SCAN predicts that CdZnSiGeAs$_4$ [I$\bar{4}$] (remark: doubtful: it includes the strain energy of another functional's geometry) has a ΔH$_{mix}$ relative to CdZnSi$_2$As$_4$ (I$\bar{4}$) and CdZnGe$_2$As$_4$ (I$\bar{4}$) of 2.237 meV atom⁻¹.